First-principles data

compound, space group, case, method, remark, result
AgZn5, Cmmm, "under biaxial strain of +2.4% in the (001) plane, other dimensions fixed", PET-OMat-S (machine-learned potential), -, strain energy Es 7.885 meV atom⁻¹; average in-plane stress (tensile positive) 3.148 GPa
MgScAl6, P4/mmm, +0.5% biaxial strain in the (001) plane, PET-OMAD-S (machine-learned potential), -, strain energy Es 0.349 meV atom⁻¹; average in-plane stress (tensile positive) 0.650 GPa
ordered Sn0.5Ge0.25Si0.25, R-3m, "under biaxial strain of +2.4% in the (11-20) plane, other dimensions fixed", PBEsol, doubtful, strain energy Es 11.58 meV atom⁻¹
InGaMgO4, R3m, -0.8% biaxial strain parallel to (0001), revTPSS, -, strain energy Es 1.459 meV atom⁻¹; average in-plane stress (tensile positive) -2.169 GPa
Sr2CaMgCl8, Cmmm, "under biaxial strain of +2% in the (100) plane, other dimensions fixed", PBEsol, -, strain energy Es 4.473 meV atom⁻¹; average in-plane stress (tensile positive) 1.499 GPa
C5H4N2O2, P21/m, under uniaxial strain of -2% in the [010] direction, r²SCAN+D3(BJ), -, strain energy Es 0.308 meV atom⁻¹; uniaxial stress σ (positive in tension) -0.532 GPa
epsilon-Ag3Sn, -, under +1.5% shear between [010] and [001], PET-OMAD-S (machine-learned potential), -, strain energy Es 0.097 meV atom⁻¹; shear stress 0.248 GPa
Ta7W, C2/m, under +6.75% shear between [010] and [001], EAM (force field), -, strain energy Es 23.34 meV atom⁻¹; shear stress 6.302 GPa
PbSn2Se3, Immm, "+2.25% biaxial strain in the (001) plane, other dimensions held", PET-OMat-S (machine-learned potential), -, strain energy Es 9.068 meV atom⁻¹; average in-plane stress (tensile positive) 2.133 GPa
Mg4S2SeTe, P3m1, +1% biaxial strain in the (0001) plane, MACE-MPA-0 (machine-learned potential), -, strain energy Es 1.195 meV atom⁻¹; average in-plane stress (tensile positive) 0.706 GPa
Zr2PdMn3Al2, P3m1, "+1.6% biaxial strain in the (10-10) plane, other dimensions held", SevenNet-0 (machine-learned potential), -, strain energy Es 5.476 meV atom⁻¹; average in-plane stress (tensile positive) 3.066 GPa
Pb3STe2, Immm, -1.5% biaxial strain parallel to (010), PBEsol, -, strain energy Es 6.446 meV atom⁻¹; average in-plane stress (tensile positive) -2.300 GPa
MgCo2BiO6, R3, -1% biaxial strain parallel to (0001), PET-OMAD-S (machine-learned potential), -, strain energy Es 2.216 meV atom⁻¹; average in-plane stress (tensile positive) -3.632 GPa
YBrClI, P-1, under uniaxial strain of -0.5% in the [010] direction, rVV10, -, strain energy Es 0.111 meV atom⁻¹; uniaxial stress σ (positive in tension) -0.244 GPa
SrPb2SnTe3S, Pm, +2% uniaxial strain along [100], PBEsol, -, strain energy Es 1.338 meV atom⁻¹; uniaxial stress σ (positive in tension) 0.681 GPa
Zr2SnTiTe8, C2/m, +3% biaxial strain parallel to (001), r²SCAN+D3(BJ), doubtful, strain energy Es 11.09 meV atom⁻¹
Ti4RuAu, P4/mmm, "+3.6% strain along [001], no Poisson relaxation", PBEsol, doubtful, strain energy Es 10.70 meV atom⁻¹
orpiment (As2S3), P21/c, +2% biaxial strain in the (010) plane, PET-OMat-S+D3(BJ) (machine-learned potential), -, strain energy Es 4.567 meV atom⁻¹; average in-plane stress (tensile positive) 1.573 GPa
Ba2La2O5, P21/c, +1.5% biaxial strain parallel to (001), PET-OMat-S (machine-learned potential), -, strain energy Es 2.903 meV atom⁻¹; average in-plane stress (tensile positive) 1.596 GPa
B20 ruthenium monosilicide, -, "under biaxial strain of +1.5% in the (111) plane, other dimensions fixed", PBEsol, -, strain energy Es 9.613 meV atom⁻¹; average in-plane stress (tensile positive) 7.664 GPa
Co4Cu3, I4/mmm, under uniaxial strain of -2% in the [100] direction, MACE-MPA-0 (machine-learned potential), -, strain energy Es 3.011 meV atom⁻¹; uniaxial stress σ (positive in tension) -4.376 GPa
Cr3Co, Pm-3n, under uniaxial strain of -0.8% in the [001] direction, LDA, doubtful, strain energy Es 0.973 meV atom⁻¹; uniaxial stress σ (positive in tension) -3.743 GPa
ordered Si0.25Ge0.75, P3m1, "under biaxial strain of +3% in the (0001) plane, other dimensions fixed", Tersoff (force field), -, strain energy Es 23.83 meV atom⁻¹; average in-plane stress (tensile positive) 5.429 GPa
phosphorus, R-3m, under uniaxial strain of +1.2% in the [0001] direction, vdW-DF2, -, strain energy Es 0.184 meV atom⁻¹; uniaxial stress σ (positive in tension) 0.196 GPa